DFT results

Q: What does ωB97M-V//ωB97X-D3(BJ) give for the gas-phase abstraction Ir(acac)(CO)2 + NH2 → Ir(CH3C(O)CHC(CH2)O)(CO)2 + NH3 (acac: acetylacetonate)?
A: The Eckart tunnelling factor κ at 100 °C for the highest TS is 8.2, the Eckart tunnelling factor κ at 200 °C for the highest TS is 3.6, the Eckart tunnelling factor κ at 300 °C for the highest TS is 2.4 and the Eckart tunnelling factor κ at 400 °C for the highest TS is 1.9.

Q: What does ωB97M-V//ωB97X-D3(BJ) give for the gas-phase oxidative addition Ru(tmm)(CO)2 + Si2H6 → Ru(SiH3)2(tmm)(CO)2 (tmm: trimethylenemethane)?
A: The Eckart tunnelling factor κ at 100 °C for the highest TS is 1, the Eckart tunnelling factor κ at 200 °C for the highest TS is 1, the Eckart tunnelling factor κ at 300 °C for the highest TS is 1 and the Eckart tunnelling factor κ at 400 °C for the highest TS is 1.

Task: estimate the ωB97M-V//ωB97X-D3(BJ) result for the gas-phase reaction CH3C(O)OH + cyclo[OSiH2OSiH2OSiH2OSiH2] → CH3C(O)OSiH2OSiH2OSiH2OSiH2OH (second reactant: a molecular model of a siloxane ring of four Si; surface modeled: silica).
Answer: Eckart tunnelling factor κ at 100 °C for the highest TS 1, Eckart tunnelling factor κ at 200 °C for the highest TS 1, Eckart tunnelling factor κ at 300 °C for the highest TS 1 and Eckart tunnelling factor κ at 400 °C for the highest TS 1

Q: What does ωB97M-V//ωB97X-D3(BJ) give for the gas-phase reaction Hf(CH3O)(MeCp)2(CH3) + Si(NH2)4 → Hf(CH3O)(MeCp)2(NH2) + Si(CH3)(NH2)3 (second reactant: a molecular model of an amino group; surface modeled: silicon nitride) (remark: another of the model's groups binds in the highest saddle, which may lie too low)?
A: The Eckart tunnelling factor κ at 100 °C for the highest TS is 1, the Eckart tunnelling factor κ at 200 °C for the highest TS is 1, the Eckart tunnelling factor κ at 300 °C for the highest TS is 1 and the Eckart tunnelling factor κ at 400 °C for the highest TS is 1.